When CsCu4As2 (P63/mmc) is calculated with r²SCAN+rVV10, the density is 6.68 g/cm3, the E_compound − E_competing phases is 9 meV per atom, the cohesive energy (E_coh) is 3.56 eV per atom and the density of states at the Fermi energy is 0.28 per eV per atom. We ran r2SCAN on the (001) surface plane of scandium beryllium aluminum carbide (ScBeAlC2) (P2/m, no. 10) and found that its surface energy is 1.68 J/m2. We ran B3LYP-D3(BJ) on methyltin bis(dimethylamide) isopropylamide at a temperature of 100 °C and found that its transition-state (TS) energy for the reaction on oxide is -0.70 eV and its reaction energy on the oxide surface is -0.74 eV. We ran VASP (PBEsol with hybrid band edges) on GaAs with 40% AlAs, doped with 10^17.6 cm⁻³ Be, grown at 900 °C with anion share 0.7 (remark: in holes, at the solubility limit) and found that its base-10 logarithm of the doping limit per cm³ is 19.64. When synthetic diamond (C) grown at 1700 °C and containing boron impurities at 10^19.5 per cm³ is calculated with VASP (PBEsol with hybrid band edges) (remark: an upper limit), the decimal logarithm of the compensation charge density in cm⁻³ is 12. We ran PBE spin-spin tensor on the NV⁻ defect with C(side) in 3C-SiC strained by (+1.2, +2, −2)% and found that its axial zero-field splitting is 1331 MHz and its transverse anisotropy parameter E is 600 MHz. We ran r2SCAN on scandium titanium oxide (Sc2Ti2O7) (Fd-3m, no. 227) and found that its heat of formation is -3.48 eV per atom. When the (11-20) surface plane of lithium platinum boride (LiPt3B) (P-62m, no. 189) is calculated with r2SCAN, the surface energy is 1.44 J/m2. When barium ruthenium mercury arsenide (Ba2Ru2HgAs2) (Amm2, no. 38) is calculated with r²SCAN+rVV10, the net spin moment is 0.00 μB per atom. When Pd5SbP (P4/mmm, no. 123) is calculated with BEEF-vdW, the net spin moment is 0.00 μB per atom. When Ba3Ir2Ga2 intermetallic (C2/m, no. 12) is calculated with r2SCAN, the cell volume per atom is 29.2 Å^3/atom. We ran RPBE on the (010) surface plane of calcium rhodium boride (Ca2Rh5B4) (Fmmm, no. 69) and found that its RPBE energy barrier for dissociative chemisorption of N2(g) is 1.54 eV, its RPBE energy barrier for N2 dissociation from the molecularly adsorbed state is 2.40 eV, its N2 dissociation TS energy (RPBE) is 1.54 eV, its RPBE E_ads(N2, molecular) is -0.86 eV and its E_ads(dissociated N2, adjacent fragments, RPBE) is 0.05 eV.